Computed values

Formula & Space group & Functional & Result \\
\hline
monoclinic La₂O₄ & #12 & r²SCAN + SOC & valence-band spin splitting Δ_v 0.00 meV; coefficient α of the SOC-induced valence-band spin splitting 0.00 eV Å; SOC-induced conduction-band spin splitting 0.00 meV; k-linear conduction-band spin-splitting coefficient 0.00 eV Å \\
tetragonal Ag₂AlMgS₄ & #82 & r2SCAN meta-GGA & free-carrier plasma frequency 1.15 eV; square root of the mean-square Fermi velocity 1.55 ×10⁵ m/s; interconnect figure of merit ρλ 69.5 ×10⁻¹⁶ Ω m²; min. plasma freq. 1.08 eV; largest principal plasma frequency 1.18 eV; ρλ product along the best axis 64.5 ×10⁻¹⁶ Ω m² \\
cubic Hf₃Sn & #221 & r2SCAN meta-GGA & L* (CIELAB colour) 76; colour parameter a* 8; CIELAB yellow-blue coordinate b* 1; C* 8 \\
orthorhombic As₂PtRb₂ & #63 & r²SCAN+rVV10 & CBM effective mass 0.63 m0 \\
ScAu8Al2 & C2/m & r2SCAN meta-GGA & interband ε_2 at 0.5 eV 92; interband ε_2 at 0.75 eV 66; interband ε_2 at 1 eV 51; interband ε_2 at 1.25 eV 39; interband ε_2 at 1.5 eV 33; interband ε_2 at 2 eV 25 \\
orthorhombic AuCaZn₂ & #63 & r2SCAN meta-GGA & shear modulus of elasticity 23.3 GPa; E 63.0 GPa; Poisson's ratio 0.35; density 7.87 g cm⁻³; K 69.5 GPa; universal anisotropy 0.67 \\
GdI2 & P63/mmc & r²SCAN+rVV10 & Néel temperature T_N 305 K; mean-field critical temperature 709 K; Weiss constant θ 709 K; magnon bandwidth W 74 meV \\
Zr2V2Ru & I4/mmm & r2SCAN meta-GGA & ρλ product along the least favorable axis 33.1 ×10⁻¹⁶ Ω m² \\
PaTi4S8 & R-3m & r2SCAN meta-GGA & formation enthalpy -1.70 eV per atom \\
orthorhombic GaNd₃O₆ & #36 & r2SCAN meta-GGA & bulk elastic modulus 137 GPa \\
triclinic CuMo₂O₈Zn & #1 & r2SCAN meta-GGA & [011̄] hole mass 3.2 m0 \\
orthorhombic BiCdO₅V & #33 & r2SCAN meta-GGA & calculated band-gap energy 2.99 eV \\
tetragonal AsCs₃F₇ & #127 & r2SCAN meta-GGA & CBM effective mass 29.00 m0 \\
triclinic C₁₃H₁₂ClNO₂ & #2 & r²SCAN+rVV10 shifted to the HSE06 gap & refractive index for 589 nm light polarised at an angle of 24° to the b-axis 1.58; refractive index at 589 nm for light polarized at 31° to a 1.88; refractive index at 14° from [001] at a wavelength of 589 nm 2.18 \\
tetragonal Cu₂GdGe₂ & #139 & r2SCAN meta-GGA & interband ε_2 at 0.5 eV 21; interband ε_2 at 0.75 eV 24; interband ε_2 at 1 eV 33; interband ε_2 at 1.25 eV 29; interband ε_2 at 1.5 eV 20; interband ε_2 at 2 eV 17 \\
monoclinic Cs₂C₂O₄ (dicesium oxalate) & #14 & r2SCAN meta-GGA & average net Bader charge per Cs atom 0.90 e; average net Bader charge per C atom 1.71 e; average net Bader charge per O atom -1.31 e \\